1. Al9 La1 Mg2(0001) surface (#166), terminated by half a layer of Al over Mg: r²SCAN half the trace of the surface stress tensor (tensile positive) 0.5 N/m
2. BaPtSi (P213), (110) surface, ending in Ba over BaPtSi: r²SCAN half the trace of the surface stress tensor (tensile positive) 0.3 N/m
3. Ge5Te4S (Imm2), (100) surface, ending in Ge5Te4S over Ge5Te4S: r2SCAN+rVV10 half the trace of the surface stress tensor (tensile positive) 0.9 N/m
4. Ba2 La2 Se5(100) surface (#64), terminated by Ba over 2 Se: r2SCAN+rVV10 half the trace of the surface stress tensor (tensile positive) 0.5 N/m
5. Nb2 O6 V1(100) surface (#136), terminated by 3 O over Nb2V: r²SCAN half the trace of the surface stress tensor (tensile positive) -0.2 N/m
6. TiAu (P4/mmm), (100) surface, ending in half a plane of Au over Ti: r²SCAN half the trace of the surface stress tensor (tensile positive) 0.8 N/m
7. La5 N1 O2 S4(010) surface (#12), terminated by La5 N1 O2 S4 over La5 N1 O2 S4: r²SCAN half the trace of the surface stress tensor (tensile positive) 0.8 N/m
8. B1 Fe5 Si2(110) surface (#140), terminated by half a layer of Fe2Si2 over 2 Fe: r²SCAN half the trace of the surface stress tensor (tensile positive) 3.2 N/m
9. Ag5 O4 P1 Se1(100) surface (#129), terminated by 2 Ag over O: r²SCAN half the trace of the surface stress tensor (tensile positive) 0.5 N/m
10. Bi2 Pd2 Sr1(010) surface (#11), terminated by Bi2 Pd2 Sr1 over Bi2 Pd2 Sr1: r2SCAN+rVV10 half the trace of the surface stress tensor (tensile positive) 2.2 N/m
11. Ag2 Sn1 Te3(100) surface (#36), terminated by AgTe over SnTe: r2SCAN+rVV10 half the trace of the surface stress tensor (tensile positive) 0.0 N/m
12. Ag4 Ba1 Mg2(101) surface (#139), terminated by half a layer of Ba over Mg: r²SCAN half the trace of the surface stress tensor (tensile positive) 0.6 N/m
13. Sb3 Se4(20-1) surface (#12), terminated by Se over Sb, Se and Sb: r2SCAN+rVV10 half the trace of the surface stress tensor (tensile positive) 0.3 N/m
14. Al1 Co2 Sb1 Ta2(001) surface (#122), terminated by half a layer of Co over Ta2AlSb: r²SCAN half the trace of the surface stress tensor (tensile positive) 2.3 N/m
15. Bi1 Ca2(001) surface (#139), terminated by Ca over Bi: r2SCAN+rVV10 half the trace of the surface stress tensor (tensile positive) 0.8 N/m
16. In3 S4(111) surface (#227), terminated by half a layer of In over In and 3 S: r²SCAN half the trace of the surface stress tensor (tensile positive) 1.4 N/m